{"formula": "Al1 Ni1 Si1", "sg": "F-43m, No. 216", "xc": "DFT-r2SCAN", "lowest of the three principal plasma energies [eV]": 7.38, "intermediate-to-maximum principal plasma frequency ratio": 1, "flat-surface solar absorptance [%]": 34, "luminous transmittance in daylight (10 nm film) [%]": 67, "−Re(ε)/Im(ε) at a wavelength of 800 nm": 4.93, "R(800 nm) [%]": 90}
{"formula": "Ag2 Br1", "sg": "Cmcm, No. 63", "xc": "DFT-r2SCAN", "lowest of the three principal plasma energies [eV]": 0.89, "intermediate-to-maximum principal plasma frequency ratio": 0.24, "flat-surface solar absorptance [%]": 67, "luminous transmittance in daylight (10 nm film) [%]": 60, "−Re(ε)/Im(ε) at a wavelength of 633 nm": 0.00, "R(633 nm) [%]": 27}
{"formula": "cubic SrVO3", "xc": "DFT-r2SCAN", "lowest of the three principal plasma energies [eV]": 3.26, "intermediate-to-maximum principal plasma frequency ratio": 1, "flat-surface solar absorptance [%]": 67, "luminous transmittance in daylight (10 nm film) [%]": 92, "−Re(ε)/Im(ε) at a wavelength of 633 nm": 0.00, "R(633 nm) [%]": 10}
{"formula": "Ga1 Na4 O4 V1", "sg": "R-3m, No. 166", "case": "wavelength: 633, thickness: 10", "xc": "r²SCAN+U", "lowest of the three principal plasma energies [eV]": 0.20, "intermediate-to-maximum principal plasma frequency ratio": 0.92, "spectral width of the transparent region above the lowest plasmon frequency [eV]": 2.14, "R(633 nm) [%]": 56, "−Re(ε)/Im(ε) at a wavelength of 633 nm": 0.00, "L* value": 71}
{"formula": "N10 Sc7 Ta1 Ti2", "sg": "P2/m, No. 10", "xc": "DFT-r2SCAN", "lowest of the three principal plasma energies [eV]": 4.23, "intermediate-to-maximum principal plasma frequency ratio": 0.82, "flat-surface solar absorptance [%]": 49, "luminous transmittance in daylight (200 nm film) [%]": 9, "−Re(ε)/Im(ε) at a wavelength of 555 nm": 0.00, "R(555 nm) [%]": 8}
{"formula": "Ge4 In1 O12 Zn3", "sg": "R3, No. 146", "xc": "DFT-r2SCAN", "lowest of the three principal plasma energies [eV]": 1.71, "intermediate-to-maximum principal plasma frequency ratio": 1, "flat-surface solar absorptance [%]": 78, "luminous transmittance in daylight (10 nm film) [%]": 95, "−Re(ε)/Im(ε) at a wavelength of 633 nm": 0.00, "R(633 nm) [%]": 3}
{"formula": "Hf1 N1", "sg": "P6_3/mmc, No. 194", "xc": "DFT-r2SCAN", "lowest of the three principal plasma energies [eV]": 2.10, "intermediate-to-maximum principal plasma frequency ratio": 0.64, "flat-surface solar absorptance [%]": 41, "luminous transmittance in daylight (10 nm film) [%]": 23, "−Re(ε)/Im(ε) at a wavelength of 633 nm": 0.26, "R(633 nm) [%]": 70}
{"formula": "Ag3 Sc1", "sg": "I4/mmm, No. 139", "case": "wavelength: 633, thickness: 10", "xc": "DFT-r2SCAN", "lowest of the three principal plasma energies [eV]": 3.38, "intermediate-to-maximum principal plasma frequency ratio": 1, "R(633 nm) [%]": 54, "−Re(ε)/Im(ε) at a wavelength of 633 nm": 0.14, "L* value": 74, "color coordinate a*": 6}
{"formula": "ordered Ba0.5Sr0.5AgO2", "sg": "P4/mmm, No. 123", "xc": "DFT-r2SCAN", "lowest of the three principal plasma energies [eV]": 0.43, "intermediate-to-maximum principal plasma frequency ratio": 1, "flat-surface solar absorptance [%]": 54, "luminous transmittance in daylight (10 nm film) [%]": 88, "−Re(ε)/Im(ε) at a wavelength of 633 nm": 0.00, "R(633 nm) [%]": 40}
{"formula": "Ca1 N4 Zr3", "sg": "Pm-3m, No. 221", "xc": "DFT-r2SCAN", "lowest of the three principal plasma energies [eV]": 6.17, "intermediate-to-maximum principal plasma frequency ratio": 1, "flat-surface solar absorptance [%]": 38, "luminous transmittance in daylight (10 nm film) [%]": 88, "−Re(ε)/Im(ε) at a wavelength of 633 nm": 2.05, "R(633 nm) [%]": 69}
{"formula": "Mg3 N2 O2 V1", "sg": "R-3m, No. 166", "xc": "DFT-r2SCAN", "lowest of the three principal plasma energies [eV]": 0.02, "intermediate-to-maximum principal plasma frequency ratio": 1, "flat-surface solar absorptance [%]": 72, "luminous transmittance in daylight (200 nm film) [%]": 17, "−Re(ε)/Im(ε) at a wavelength of 555 nm": 0.00, "R(555 nm) [%]": 18}
{"formula": "Pt3 Te22", "sg": "Cm, No. 8", "case": "wavelength: 633, thickness: 10", "xc": "DFT-r2SCAN", "lowest of the three principal plasma energies [eV]": 2.28, "intermediate-to-maximum principal plasma frequency ratio": 0.95, "R(633 nm) [%]": 76, "−Re(ε)/Im(ε) at a wavelength of 633 nm": 1.23, "L* value": 89, "color coordinate a*": 0.00}
{"formula": "Cs1 Cu2 Li1 Se3", "sg": "P4_2/mmc, No. 131", "xc": "DFT-r2SCAN", "lowest of the three principal plasma energies [eV]": 1.95, "intermediate-to-maximum principal plasma frequency ratio": 1, "flat-surface solar absorptance [%]": 65, "luminous transmittance in daylight (200 nm film) [%]": 25, "−Re(ε)/Im(ε) at a wavelength of 555 nm": 0.00, "R(555 nm) [%]": 4}
{"formula": "Li2CdAl", "sg": "F-43m", "xc": "DFT-r2SCAN", "lowest of the three principal plasma energies [eV]": 6.89, "intermediate-to-maximum principal plasma frequency ratio": 1, "flat-surface solar absorptance [%]": 31, "luminous transmittance in daylight (10 nm film) [%]": 63, "−Re(ε)/Im(ε) at a wavelength of 250 nm": 2.01, "R(250 nm) [%]": 74}
{"formula": "Ag1 Cu1 Ga1 S4 Zn1", "sg": "I-4, No. 82", "xc": "r²SCAN+rVV10", "lowest of the three principal plasma energies [eV]": 2.11, "intermediate-to-maximum principal plasma frequency ratio": 1, "flat-surface solar absorptance [%]": 73, "luminous transmittance in daylight (10 nm film) [%]": 89, "−Re(ε)/Im(ε) at a wavelength of 1064 nm": 1.02, "R(1064 nm) [%]": 51}
{"formula": "F2 Mo3 O7", "sg": "Amm2, No. 38", "case": "wavelength: 555, thickness: 200", "xc": "DFT-r2SCAN", "lowest of the three principal plasma energies [eV]": 2.06, "intermediate-to-maximum principal plasma frequency ratio": 0.86, "spectral width of the transparent region above the lowest plasmon frequency [eV]": 0.95, "R(555 nm) [%]": 8, "−Re(ε)/Im(ε) at a wavelength of 555 nm": 0.00, "L* value": 41}
{"formula": "Ba3 K1 O12 Ta4", "sg": "Im-3m, No. 229", "xc": "DFT-r2SCAN", "lowest of the three principal plasma energies [eV]": 4.34, "intermediate-to-maximum principal plasma frequency ratio": 1, "flat-surface solar absorptance [%]": 40, "luminous transmittance in daylight (10 nm film) [%]": 96, "−Re(ε)/Im(ε) at a wavelength of 633 nm": 2.72, "R(633 nm) [%]": 70}
{"formula": "Sr4Bi3Br", "sg": "Pm-3m", "xc": "r²SCAN+rVV10", "lowest of the three principal plasma energies [eV]": 2.59, "intermediate-to-maximum principal plasma frequency ratio": 1, "flat-surface solar absorptance [%]": 64, "luminous transmittance in daylight (200 nm film) [%]": 7, "−Re(ε)/Im(ε) at a wavelength of 555 nm": 0.00, "R(555 nm) [%]": 13}
{"formula": "Ca1 Te3 Y2", "sg": "Immm, No. 71", "xc": "DFT-r2SCAN", "lowest of the three principal plasma energies [eV]": 3.70, "intermediate-to-maximum principal plasma frequency ratio": 0.99, "flat-surface solar absorptance [%]": 54, "luminous transmittance in daylight (200 nm film) [%]": 8, "−Re(ε)/Im(ε) at a wavelength of 555 nm": 0.00, "R(555 nm) [%]": 9}
{"formula": "Co5 Ga8", "sg": "P4/mmm, No. 123", "case": "wavelength: 555, thickness: 10", "xc": "DFT-r2SCAN", "lowest of the three principal plasma energies [eV]": 1.50, "intermediate-to-maximum principal plasma frequency ratio": 1, "R(555 nm) [%]": 38, "−Re(ε)/Im(ε) at a wavelength of 555 nm": 0.00, "L* value": 69, "color coordinate a*": 4}
{"formula": "Ag2 Hg2 Nb3 O10 Sr2", "sg": "Cmmm, No. 65", "xc": "r²SCAN+rVV10", "lowest of the three principal plasma energies [eV]": 0.05, "intermediate-to-maximum principal plasma frequency ratio": 0.92, "flat-surface solar absorptance [%]": 65, "luminous transmittance in daylight (10 nm film) [%]": 73, "−Re(ε)/Im(ε) at a wavelength of 633 nm": 0.00, "R(633 nm) [%]": 26}
{"formula": "Bi2 Na3 Sn1", "sg": "Cmcm, No. 63", "xc": "r²SCAN+rVV10", "lowest of the three principal plasma energies [eV]": 3.68, "intermediate-to-maximum principal plasma frequency ratio": 0.98, "flat-surface solar absorptance [%]": 26, "luminous transmittance in daylight (10 nm film) [%]": 70, "−Re(ε)/Im(ε) at a wavelength of 1064 nm": 5.43, "R(1064 nm) [%]": 82}
{"formula": "Hf4 N15 Sc8 Zn1 Zr2", "sg": "I4/m, No. 87", "xc": "DFT-r2SCAN", "lowest of the three principal plasma energies [eV]": 3.19, "intermediate-to-maximum principal plasma frequency ratio": 1, "flat-surface solar absorptance [%]": 45, "luminous transmittance in daylight (10 nm film) [%]": 90, "−Re(ε)/Im(ε) at a wavelength of 633 nm": 0.83, "R(633 nm) [%]": 40}
{"formula": "Cu7 S8 Sn1", "sg": "F-43m, No. 216", "xc": "DFT-r2SCAN", "lowest of the three principal plasma energies [eV]": 2.94, "intermediate-to-maximum principal plasma frequency ratio": 1, "flat-surface solar absorptance [%]": 46, "luminous transmittance in daylight (200 nm film) [%]": 7, "−Re(ε)/Im(ε) at a wavelength of 555 nm": 0.00, "R(555 nm) [%]": 6}
{"formula": "Al1 N8 Zr6", "sg": "Fm-3m, No. 225", "xc": "DFT-r2SCAN", "lowest of the three principal plasma energies [eV]": 5.46, "intermediate-to-maximum principal plasma frequency ratio": 1, "flat-surface solar absorptance [%]": 42, "luminous transmittance in daylight (10 nm film) [%]": 84, "−Re(ε)/Im(ε) at a wavelength of 633 nm": 0.00, "R(633 nm) [%]": 13}
{"formula": "Ba2 La1 N8 Sr1 Ti2 Zr2", "sg": "P4mm, No. 99", "xc": "r²SCAN+rVV10", "lowest of the three principal plasma energies [eV]": 2.09, "intermediate-to-maximum principal plasma frequency ratio": 1, "flat-surface solar absorptance [%]": 75, "luminous transmittance in daylight (10 nm film) [%]": 76, "−Re(ε)/Im(ε) at a wavelength of 1550 nm": 2.00, "R(1550 nm) [%]": 55}
{"formula": "Cu2 O9 Re3", "sg": "P6/mmm, No. 191", "xc": "DFT-r2SCAN", "lowest of the three principal plasma energies [eV]": 1.48, "intermediate-to-maximum principal plasma frequency ratio": 1, "flat-surface solar absorptance [%]": 52, "luminous transmittance in daylight (10 nm film) [%]": 58, "−Re(ε)/Im(ε) at a wavelength of 633 nm": 0.33, "R(633 nm) [%]": 48}
{"formula": "Fe3 Ho2 Si5", "sg": "P4/mnc, No. 128", "case": "wavelength: 250, thickness: 10", "xc": "DFT-r2SCAN", "lowest of the three principal plasma energies [eV]": 0.97, "intermediate-to-maximum principal plasma frequency ratio": 0.57, "R(250 nm) [%]": 43, "−Re(ε)/Im(ε) at a wavelength of 250 nm": 0.00, "L* value": 76, "color coordinate a*": 1}
{"formula": "Ca1 Hf3 S6", "sg": "C2/m, No. 12", "xc": "r²SCAN+rVV10", "lowest of the three principal plasma energies [eV]": 1.52, "intermediate-to-maximum principal plasma frequency ratio": 1, "flat-surface solar absorptance [%]": 61, "luminous transmittance in daylight (10 nm film) [%]": 90, "−Re(ε)/Im(ε) at a wavelength of 633 nm": 0.00, "R(633 nm) [%]": 10}
{"formula": "Ca2 La2 Li12 Te3", "sg": "R-3m, No. 166", "xc": "DFT-r2SCAN", "lowest of the three principal plasma energies [eV]": 0.96, "intermediate-to-maximum principal plasma frequency ratio": 1, "flat-surface solar absorptance [%]": 27, "luminous transmittance in daylight (10 nm film) [%]": 76, "−Re(ε)/Im(ε) at a wavelength of 800 nm": 4.50, "R(800 nm) [%]": 89}
{"formula": "PdScTe", "sg": "F-43m", "case": "wavelength: 633, thickness: 10", "xc": "DFT-r2SCAN", "lowest of the three principal plasma energies [eV]": 4.07, "intermediate-to-maximum principal plasma frequency ratio": 1, "R(633 nm) [%]": 22, "−Re(ε)/Im(ε) at a wavelength of 633 nm": 0.00, "L* value": 58, "color coordinate a*": -2}
{"formula": "S33 Tm26", "sg": "Cm, No. 8", "case": "wavelength: 633, thickness: 10", "xc": "DFT-r2SCAN", "lowest of the three principal plasma energies [eV]": 0.42, "intermediate-to-maximum principal plasma frequency ratio": 0.98, "spectral width of the transparent region above the lowest plasmon frequency [eV]": 1.22, "R(633 nm) [%]": 21, "−Re(ε)/Im(ε) at a wavelength of 633 nm": 0.20, "L* value": 35}